compound	symmetry	functional	remark	result
NaLi3F4	Pm-3m	LDA	doubtful: it includes the strain energy of another functional's geometry	ΔE_mix vs. Fm-3m LiF and Fm-3m NaF 76.31 meV atom⁻¹
NaLi7F8	Fm-3m	SevenNet-0+D3(BJ) (machine-learned potential)	-	ΔE_mix vs. Fm-3m LiF and Fm-3m NaF 20.42 meV atom⁻¹; Voigt-Reuss-Hill Poisson ratio ν_VRH 0.231; longitudinal sound speed in the polycrystalline material 6.492 km s⁻¹; speed of sound (shear waves, polycrystal) 3.838 km s⁻¹; Debye temperature from elastic constants 617.7 K